Calculated properties

Compound, Symmetry, Case, Theory, Remark, Result
monoclinic ZrO2, -, "point defect Mn_Zr, charge -2, spin 5/2, about C1 symmetry, nucleus: Mn with 7 O at 2.09 to 2.45 Å, part of the defect and with the most spin", r2SCAN on HSE06 geometries, -, net spin on the atom (in its Voronoi cell) 4.612 electrons
monoclinic HfO2, -, "Ca_Hf-W_Hf associate, charge +1, spin 1/2, about C1 symmetry, nucleus: Hf with 7 O at 2.04 to 2.20 Å, 2.09 Å from the atom with the most spin", HSE06 hybrid DFT, this charge is never the stable one, net spin on the atom (in its Voronoi cell) -0.017 electrons; net s spin on the atom (in its PAW sphere) -0.001 electrons; net p spin on the atom (in its PAW sphere) -0.001 electrons; net d spin on the atom (in its PAW sphere) -0.018 electrons
3C-SiC, F-43m, "point defect Mn_Si, 3C polytype, charge +1, spin 1, about Td symmetry, nucleus: Si with 4 C at 1.88 to 1.91 Å, 3.1 Å from the atom with the most spin, mean of 12 alike", DD-PBE0 on HSE06 geometries, may be spin-contaminated, net spin on the atom (in its Voronoi cell) 0.010 electrons
beta-Ga2O3, -, "Be_Ga-Be_Ga associate, charge -1, spin 1/2, on the Ga site with 4 O at a mean 1.84 Å and the Ga site with 4 O at a mean 1.84 Å, about Cs symmetry, nucleus: Ga with 6 O at 1.92 to 2.12 Å, 2.12 Å from the atom with the most spin", PBEsol on HSE06 geometries, -, net spin on the atom (in its Voronoi cell) -0.006 electrons
HfSiO4, I41/amd, "B_Si-P_Si associate, charge +1, spin 1/2, about Cs symmetry, nucleus: P with 4 O at 1.54 Å, part of the defect, 5.03 Å from the atom with the most spin", DD-PBE0 on HSE06 geometries, -, net spin on the atom (in its Voronoi cell) 0.000 electrons
zinc-blende BN, -, "vanadium replacing B, charge -1, spin 3/2, about C3v symmetry, nucleus: V with 4 N at 1.85 to 1.86 Å, part of the defect and with the most spin", PBEsol on HSE06 geometries, -, net spin on the atom (in its Voronoi cell) 1.998 electrons
wurtzite AlN, P63mc, "O on N's site next to Zr on Al's site, charge +1, spin 1/2, about Cs symmetry, nucleus: Zr with 4 N at 2.04 to 2.69 Å and 1 O at 2.20 Å, part of the defect and with the most spin", r2SCAN on HSE06 geometries, -, net spin on the atom (in its Voronoi cell) 0.638 electrons
diamond-cubic Ge, Fd-3m, "Fe on Ge's site, at the measured lattice, charge -2, spin 2, about D2d symmetry, nucleus: Ge with 4 Ge at 2.45 Å, 7.99 Å from the atom with the most spin, mean of 8 alike", r2SCAN on HSE06 geometries, -, net spin on the atom (in its Voronoi cell) 0.008 electrons
GaAs, -, "O_As-Sn_Ga associate, charge +1, spin 1/2, about C3v symmetry, nucleus: Sn with 3 As at 2.61 Å and 1 O at 2.97 Å, part of the defect and with the most spin", r2SCAN on HSE06 geometries, this charge is never the stable one, net spin on the atom (in its Voronoi cell) 0.374 electrons
zinc-blende SiGe, F-43m, "W on Si's site, an ordered alloy, charge 0, spin 1, about Td symmetry, nucleus: Ge with 3 Si at 2.40 Å and 1 W at 2.49 Å, 2.49 Å from the atom with the most spin, mean of 4 alike", HSE06 hybrid DFT, -, net spin on the atom (in its Voronoi cell) 0.002 electrons; net s spin on the atom (in its PAW sphere) -0.010 electrons; net p spin on the atom (in its PAW sphere) -0.038 electrons; net d spin on the atom (in its PAW sphere) 0.014 electrons
A-type La2O3, -, "Hf_La-V_La associate, charge -3, spin 1/2, about C1 symmetry, nucleus: La with 7 O at 2.32 to 2.76 Å, 3.86 Å from the atom with the most spin", PBEsol on HSE06 geometries, not fully relaxed; probably depends on the cell's size, net spin on the atom (in its Voronoi cell) 0.008 electrons
wurtzite GaN, P63mc, "Cd on Ga's site next to S on N's site, charge +1, spin 1/2, about C1 symmetry, nucleus: Cd with 3 N at 2.10 to 2.21 Å and 1 S at 2.40 Å, part of the defect, 2.21 Å from the atom with the most spin", PBEsol on HSE06 geometries, -, net spin on the atom (in its Voronoi cell) 0.028 electrons
Si2N2O, Cmc21, "F on O's site next to F on O's site, charge -1, spin 1/2, about Cs symmetry, nucleus: F with 2 Si at 1.91 to 1.92 Å, part of the defect, 1.91 Å from the atom with the most spin", HSE06 hybrid DFT, this charge is never the stable one, net spin on the atom (in its Voronoi cell) 0.087 electrons; net s spin on the atom (in its PAW sphere) 0.005 electrons; net p spin on the atom (in its PAW sphere) 0.060 electrons
rutile SnO2, -, "point defect Ru_Sn, charge 0, spin 1, about D2h symmetry, nucleus: Ru with 6 O at 1.98 to 2.01 Å, part of the defect and with the most spin", r2SCAN on HSE06 geometries, -, net spin on the atom (in its Voronoi cell) 1.493 electrons
HfZrO4, Pc, "W_Hf-Y_Zr associate, polar orthorhombic phase, Hf and Zr in alternate (001) planes, charge -1, spin 1, about C1 symmetry, nucleus: Hf with 7 O at 2.05 to 2.24 Å, 3.52 Å from the atom with the most spin", DD-PBE0 on HSE06 geometries, -, net spin on the atom (in its Voronoi cell) 0.003 electrons
bixbyite In2O3, -, "C_O-F_O associate, charge 0, spin 1/2, about C1 symmetry, nucleus: In with 4 O at 2.11 to 2.23 Å and 1 C at 2.17 Å, 2.17 Å from the atom with the most spin", PBEsol on HSE06 geometries, this charge is never the stable one, net spin on the atom (in its Voronoi cell) 0.016 electrons